Calculations on Ni₂PtFe in Pmma with GGA-PBE (remark: doubtful: it includes the strain energy of another functional's geometry) yield a ΔEf of -0.12 eV atom⁻¹.
With r²SCAN, we obtain for PdHgSi₂ in Cmcm (remark: doubtful: it includes the strain energy of another functional's geometry) a ΔEf of 0.07 eV atom⁻¹.